Calculated properties

At the LAK level, cubic Ag2ZnCl4 (Fd-3m) shows a net magnetic moment μ of 0.0 μ_B/atom.
According to r²SCAN+U+rVV10, orthorhombic CoMnO4 (Pmc21) has a highest magnetic moment on any atom of 2.67 Bohr magnetons, a μ_0M of 0.76 T and an energy of the lowest non-ferromagnetic order relative to the ferromagnetic state of 1 meV per magnetic atom.
At the r2SCAN level, hexagonal HfZr2 (P6/mmm) shows a mean atomic volume of 23 Å3/atom.
At the r²SCAN+rVV10 level, the (010) surface of CuMg2AlTe4 (Pc) shows a valence band maximum below the vacuum level of 5.3 eV.
According to r2SCAN, monoclinic Sc2TiN3 (C2/m) has a mean atomic volume of 11 Å3/atom.
According to HSE06, monoclinic NbCu2Au15In2 (C2/m) has a calculated bandgap of 0.0 eV.
According to r2SCAN, the (0001) surface of trigonal AlTi2Nb26S48 (P-31m) has a surface energy per unit area of 0.6 J/m^2.
At the r²SCAN+U level, LiLa2FeO6 (I-42m) (remark: the magnetic order is undecided) shows a highest magnetic moment on any atom of 2.42 Bohr magnetons, a μ_0M of 0.24 T and an energy of the lowest non-ferromagnetic order relative to the ferromagnetic state of 0.0 meV per magnetic atom.
At the r2SCAN level, cubic KBa3Zn3Al2Si18 (P23) shows a modulus of rigidity of 35 GPa and a Young's modulus E of 91 GPa.
At the r2SCAN level, the (210) surface of B20 rhodium silicide (P213) shows a work function φ of 4.9 eV.
According to rev-vdW-DF2, TiNb2MoO10 (P2/m) has a net magnetic moment μ of 0.0 μ_B/atom.
According to HSE06, rhombohedral SrHgO2 (R-3m) has a calculated bandgap of 4.0 eV.
According to r²SCAN+rVV10, AgBi2O2(PO4) (P21) has an E_form of -1.6 eV atom⁻¹.
According to r2SCAN, the (112) surface of monoclinic ordered Hg0.3Zn0.7SiAs2 (C2) (remark: may be polar) has a surface energy per unit area of 0.8 J/m^2.
According to r2SCAN, the (010) surface of ErScNi (Pmc21) (another cut, no spin) has a surface energy per unit area of 1.2 J/m^2.
According to r2SCAN, monoclinic Sr3Ag2As3 (C2/c) has a mean atomic volume of 27 Å3/atom.
At the HSEsol level, orthorhombic Lu2Mg2Ga2HfGeO12 (Ibca) shows a net magnetic moment μ of 0.0 μ_B/atom.
At the LDA level, La6Rh5 (P-31m) shows a mean atomic volume of 25 Å3/atom.
According to HSE06, cubic antiperovskite Li3SeF has a calculated bandgap of 5.0 eV.
According to r²SCAN+rVV10, tetragonal ordered Hg0.5Cd0.5BeTe2 (I-4) has an E_form of -0.4 eV atom⁻¹.
According to r2SCAN, tetragonal Ba2SrO2(O2) (P4/nmm) has an ε_∞ of 3.65, a minimum optical phonon frequency at q = 0 of 39 cm-1 and a highest optical phonon frequency for q → 0 including the nonanalytic term of 936 cm-1.
At the RPA, on RPBE's structures level, the (10-1) surface of Li2Pd2Be (Pm) shows an E_ads(H) from the RPA of -0.52 eV.
At the r²SCANh level, rhombohedral vanadium trioxide (remark: the magnetic order is undecided) shows a highest magnetic moment on any atom of 1.45 Bohr magnetons, a μ_0M of 0.00 T and an energy of the lowest non-ferromagnetic order relative to the ferromagnetic state of -29.3 meV per magnetic atom. Experimentally, it has an ordered moment of 1.2 μB (for V).
According to r2SCAN, the (001) surface of tetragonal Ta3Re2Au2 (I4/mmm) (remark: on (001), next to Au) has a r2SCAN H2O(g) dissociative chemisorption barrier of 0.93 eV, a r2SCAN E_act for H2O_ads dissociation of 1.23 eV, a H2O dissociation TS energy (r2SCAN) of 0.93 eV and a final-state energy for H2O dissociation onto adjacent sites (r2SCAN) of 0.53 eV.